First-principles data

reaction Rh(hfac)(CO)2* + O* → Rh(CO)2* + CF3C(O)2CHC(CF3)O* on Rh(100), hfac: hexafluoroacetylacetonate by rev-vdW-DF2 (remark: this method missed its lab check; only an estimate, as no saddle converged) → transition-state energy relative to the separately adsorbed reactants 1.18 eV